We ran HISS + transition-state theory with r²SCAN prefactors on a two-H O-vacancy complex in a-InGaZnO4 cooled at 3×10¹² K s⁻¹ (site average) (remark: a learned potential made the glass; not checked against measurements; in r2SCAN it would probably ionise first at some sites) and found that its log10 of the jump rate in Hz at 100 °C, lowest-barrier H hop between metal neighbours, charge state 0 is 1.5, its log10 of the jump rate in Hz at 250 °C, lowest-barrier H hop between metal neighbours, charge state 0 is 4.9 and its log10 of the jump rate in Hz at 400 °C, lowest-barrier H hop between metal neighbours, charge state 0 is 6.8.

When C on O's site next to P on Si's site in α-quartz SiO2 (P3221) (charge 0, spin 1/2, about C1 symmetry) is calculated with HSE06, the spin population summed over all C atoms is 0.79 electrons, the spin population summed over all O atoms is 0.13 electrons, the spin population summed over all P atoms is 0.06 electrons and the spin population summed over all Si atoms is 0.02 electrons.